Computed values

- the reaction Rh(acac)(cod)(g) + 11/4 chd(g) → Rh(s) + 55/12 C6H6(g) + 2 CO(g) + 27/4 H2(g), acac: acetylacetonate, chd: 1,3-cyclohexadiene, cod: 1,5-cyclooctadiene: ωB97M(2) with measured sublimation enthalpies (remark: the same calculation in ωB97M-V missed its lab check) ΔH_rxn(298 K) 1.73 eV
- deposition of solid Ru from gaseous Ru(CO)5 and N2O by Ru(CO)5 + 5 N2O → Ru + 5 CO2 + 5 N2, with all other species gaseous: ωB97M-V with measured sublimation enthalpies (remark: this method missed its lab check) ΔH_rxn(298 K) -17.67 eV
- the reaction 3 AlH3(N(CH3)3)(g) + MoF6(g) → Mo(s) + 3 AlHF2(g) + 3 N(CH3)3(g) + 3 H2(g): ωB97M(2) with measured sublimation enthalpies (remark: the same calculation in ωB97M-V missed its lab check) ΔH_rxn(298 K) -6.60 eV
- reaction Ir(C2H4)2Cp(g) + 5/4 CH3OH(g) → Ir(s) + 9/2 C2H4(g) + 5/4 CO(g): ωB97M(2) with measured sublimation enthalpies (remark: the same calculation in ωB97M-V missed its lab check) ΔH_rxn(298 K) 2.09 eV
- the reaction 7 AlH3(N(CH3)3)(g) + Ta(CH3)3Cl2(g) → Al3Ta(s) + 3 AlH2(CH3)(g) + AlHCl2(g) + 7 N(CH3)3(g) + 7 H2(g): ωB97M-V with measured sublimation enthalpies and rev-vdW-DF2's formation energy of the solid (remark: this method missed its lab check) ΔH_rxn(298 K) 1.16 eV
- reaction NiCl2(g) + SiH3Cl(g) → NiSi(s) + Cl2(g) + H2(g) + HCl(g): CCSD(T) with measured sublimation enthalpies and rev-vdW-DF2's formation energy of the solid ΔH_rxn(298 K) 0.06 eV
- the reaction NbH3Cp2(g) + 2 SiCl4(g) + 23/6 H2(g) → NbSi2(s) + CpH(g) + 5/3 CH3CCH(g) + 8 HCl(g): ωB97M(2) with measured sublimation enthalpies and rev-vdW-DF2's formation energy of the solid (remark: the same calculation in ωB97M-V missed its lab check) ΔH_rxn(298 K) 7.32 eV
- the reaction NiCp(NO)(g) + 4 SiH3Cl(g) → NiSi2(s) + 1/3 CpH(g) + 2 SiCl2(g) + 2/3 C2H2(g) + HCN(g) + CO(g) + 19/3 H2(g): ωB97M(2) with measured sublimation enthalpies and rev-vdW-DF2's formation energy of the solid (remark: the same calculation in ωB97M-V missed its lab check) ΔH_rxn(298 K) 2.75 eV
- the reaction Mo((CH3)3CN)2(N(CH3)2)2(g) + 8 SiHCl3(g) → MoSi2(s) + 6 SiCl4(g) + 2 CH3C(CH2)CH3(g) + 2 CH3NCH2(g) + 6 H2(g) + N2(g): ωB97M(2) with measured sublimation enthalpies and rev-vdW-DF2's formation energy of the solid (remark: the same calculation in ωB97M-V missed its lab check) ΔH_rxn(298 K) 1.10 eV
- reaction Co(EtCp)2(g) + 2 SiH2I2(g) → CoSi2(s) + 2 cyclo[C(CHCH3)CHCHCHCH](g) + H2(g) + 4 HI(g): ωB97M(2) with measured sublimation enthalpies and rev-vdW-DF2's formation energy of the solid (remark: the same calculation in ωB97M-V missed its lab check) ΔH_rxn(298 K) 4.18 eV
- reaction Ti(N(CH3)2)3Cp(g) + Si2Cl6(g) + 4 H2(g) → TiSi2(s) + 3 CH3NCH2(g) + 5/2 C2H4(g) + 6 HCl(g): ωB97M(2) with measured sublimation enthalpies and rev-vdW-DF2's formation energy of the solid (remark: the same calculation in ωB97M-V missed its lab check) ΔH_rxn(298 K) 7.89 eV
- the reaction WCl5(g) + 9/2 SiH2Cl2(g) → WSi2(s) + 5/2 SiCl2(g) + 9 HCl(g): ωB97M-V with measured sublimation enthalpies and rev-vdW-DF2's formation energy of the solid (remark: this method missed its lab check) ΔH_rxn(298 K) 5.31 eV